Computed values

Task: estimate the PBEsol+D3(BJ) result for Ga2TeSe (P-3m1) ((0001)-plane biaxial strain: +1.2%).
Answer: volume 26.6 Å³/atom

Q: What does DFT (PBEsol) give for InGaPAs (P3m1) (under uniaxial strain of -2% in the [0001] direction)?
A: The lattice constant a is 4.082 Å, the lattice constant c is 19.75 Å, the density is 5.077 g/cm³, the mean distance to the nearest neighbour is 2.439 Å, the shortest distance from In to its first shell of neighbours is 2.509 Å and the longest distance from In to its first shell of neighbours is 2.608 Å.

Q: What does DFT (r2SCAN) give for LiCu3Mn2F12 (Cmmm)?
A: The magnetic moment is 0.33 μB/atom.

Task: estimate the DFT (LDA) result for TaMoSe4 (P-6m2) (remark: doubtful: it includes the strain energy of another functional's geometry).
Answer: formation energy -0.77 eV/atom

Q: What does DFT (PBE) give for AuInSbCl (R3m) (under an applied pressure of 1.5 GPa)?
A: The lattice constant a is 4.237 Å, the lattice constant c is 20.85 Å, the density is 7.207 g/cm³, the mean distance to the nearest neighbour is 2.806 Å and the mean distance from the In site to its 9 nearest neighbours is 3.336 Å.

Q: What does DFT (PBE) give for BaCaHf2O6 (I-42m)?
A: The density is 7.493 g/cm³, the mean distance to the nearest neighbour is 2.203 Å, the lattice constant a is 5.782 Å, the lattice constant c is 8.358 Å and the mean distance from the Ca site to its 12 nearest neighbours is 2.916 Å.

Q: What does PBE+D3(BJ) give for MoReP2Cl2 (Cm) (-4.5% biaxial strain in the (100) plane, other dimensions held)?
A: The mean distance to the nearest neighbour is 2.385 Å, the shortest distance from Mo to its first shell of neighbours is 2.389 Å and the longest distance from Mo to its first shell of neighbours is 2.474 Å.

Q: What does DFT (PBE) give for BaSc2ZrO6 (R32)?
A: The formation energy is -3.18 eV/atom.